First-principles data

Calculations on selenium-site antimony (next to 1 Cu) in CsLa2CuSe4 (Cmcm) (1 in 16) with BEEF-vdW yield a total magnetic moment per cell of 1.001 μ_B and a maximum site-projected spin moment of 0.198 μ_B.
With DFT-HSE06, we obtain for neutral nitrogen in an interstitial position in MnIr2Co (P4/mmm) (32-atom cell) a total magnetic moment per cell of 43.64 μ_B and a maximum site-projected spin moment of 3.840 μ_B.